DFT results

Crystal & Space group & Case & Functional & Result \\
\hline
hexagonal Ti$_4$GeN$_3$ & P6$_3$/mmc, no. 194 & point defect Sn$_{Ge}$, dopant: Sn, 16.7% & LDA & electronic density of states near the Fermi level (within about 0.4 eV) 0.458 states/eV per atom \\
monoclinic Ir$_7$NiSn$_3$Ge & Cm, no. 8 & - & PBEsol & electronic density of states near the Fermi level (within about 0.4 eV) 0.615 states/eV per atom; formation energy referenced to the C2/m phases of Ir$_7$NiGe$_4$ and Ir$_7$NiSn$_4$ 18.02 meV/atom \\
hexagonal In$_2$Se & P6$_3$/mmc, no. 194 & neutral point defect v$_{In}$, In-rich case, periodic cell with 24 atoms & r2SCAN & formation energy -0.2 eV \\
rhombohedral Ag$_6$TeO$_6$(11$\bar{2}$0) surface & R$\bar{3}$, no. 148 & thickness t = 5.1 Å & HSE03 & valence band maximum below the vacuum level 5.4 eV \\